ωB97M-V/SMD//B3LYP-D4 predicts that the aqueous reaction HCl + GaCl2(AsH2)(H2O) → AsH3 + GaCl3(H2O) (undissociated molecules at 1 mol/L in pure water, no explicit solvent) (remark: checked against only a few measurements) has a ΔG of reaction (25 °C) of -54.8 kJ/mol and a reaction electronic energy of -50.6 kJ/mol.